{"compound": "monoclinic AlTe", "space_group": "C2/m", "method": "r2SCAN+rVV10", "shear modulus of elasticity [GPa]": 12.8, "Young's modulus (Y) [GPa]": 32.1, "transverse contraction ratio": 0.25, "ρ_calc [g/cm3]": 4.08, "inverse volume compressibility [GPa]": 18.3, "elastic anisotropy (universal index)": 2.8}
{"compound": "tetragonal Ag3BiSe4", "space_group": "I-42m", "method": "r2SCAN+rVV10", "atomic volume [Å3/atom]": 27.8}
{"compound": "orthorhombic BaPd5Bi3", "space_group": "Cmcm", "method": "r²SCAN", "EFG tensor eigenvalue Vzz for Ba [×10²¹ V/m²]": 2.51, "asymmetry parameter of the electric field gradient at Ba": 0.31, "absolute value of the nuclear quadrupole coupling constant of barium [MHz]": 14.3, "highest-frequency Ba NQR line [MHz]": 7.29}
{"compound": "orthorhombic ScHf2Zn2", "space_group": "Cmcm", "method": "r²SCAN", "unscreened plasma energy of the conduction electrons [eV]": 2.46, "minimum unscreened ħω_p over polarizations [eV]": 1.44, "lowest plasmon excitation energy [eV]": 15.30, "fraction of incident sunlight absorbed by an opaque specimen [%]": 44, "luminous transmittance T_lum for a 10 nm thin film [%]": 21, "width of the hyperbolic region [eV]": 0.00}